{"formula": "cubic molybdenum", "sg": "Im3̄m", "case": "brittle cleavage along a (100) sheet of Pb solutes occupying Mo lattice sites, 2.52 Pb per nm² or 1 per 4 primitive cells of the plane, neutral cell, cut between atomic planes 1.58 Å apart, with Pb on the relaxed surface after cleaving", "xc": "r2SCAN", "remark": "r2SCAN probably overstates the clean faces' magnetism", "Bader charge of Pb [e]": -0.22, "shortest Pb-Mo distance [Å]": 3.056, "height of Pb above the outermost host atom [Å]": 0.70}
{"formula": "zinc-blende CdTe", "sg": "F-43m", "case": "Pb on Cd's site, charge +2, atom: Pb with 4 Te at 2.92 Å, part of the defect", "xc": "r2SCAN", "Bader charge of Pb (ground state) [e]": 0.66}